NbN (P-6m2), vacancy-assisted In migration, on the Nb sublattice, in a pair with one Nb vacancy / RPBE on r2SCAN geometries (remark: not checked against measurements) / solute–vacancy binding energy (positive = attractive): 0.48 eV
RuAl (Pm-3m), vacancy-assisted Nb migration, starting from an Nb_Ru–V_Ru pair, whose minimum-energy arrangement puts Nb on the Al sublattice / r2SCAN meta-GGA (remark: not checked against measurements; the host rearranges differently round the pair and the lone vacancy) / solute–vacancy binding energy (positive = attractive): 0.66 eV
CoSi2 (Fm-3m), Y migration by the vacancy mechanism, on Co's site, paired with a vacancy of Co / optB86b-vdW on r2SCAN geometries (remark: not checked against measurements; the host rearranges differently round the pair and the lone vacancy; in the lowest pair an atom of Si has filled the Co vacancy and left its own site empty) / solute–vacancy binding energy (positive = attractive): 1.60 eV
NiSi (Pnma), vacancy-assisted Pt migration, starting pair Pt_Si–V_Si, lowest pair with Pt at Ni's site, cell axes with b < a < c / RPBE on r2SCAN geometries (remark: not checked against measurements; may not be converged with the cell's size; the host rearranges differently round the pair and the lone vacancy) / solute–vacancy binding energy (positive = attractive): 0.29 eV
PtAl<sub>2</sub> (Fm-3m), vacancy-assisted In migration, on the Al sublattice, in a pair with one Al vacancy / r2SCAN meta-GGA (remark: not checked against measurements) / solute–vacancy binding energy (positive = attractive): 0.20 eV
TaC (Fm-3m), Ca migration by the vacancy mechanism, on Ta's site, paired with a vacancy of Ta / RPBE on r2SCAN geometries (remark: not checked against measurements) / solute–vacancy binding energy (positive = attractive): -0.11 eV
NbSi<sub>2</sub> (P6<sub>2</sub>22), vacancy-assisted Re migration, on the Nb sublattice, in a pair with one Nb vacancy / PBEsol on r2SCAN geometries (remark: not checked against measurements) / solute–vacancy binding energy (positive = attractive): 0.34 eV
IrAl (Pm-3m), vacancy-assisted Y migration, on the Al sublattice, in a pair with one Al vacancy / optB86b-vdW on r2SCAN geometries (remark: not checked against measurements) / solute–vacancy binding energy (positive = attractive): 0.03 eV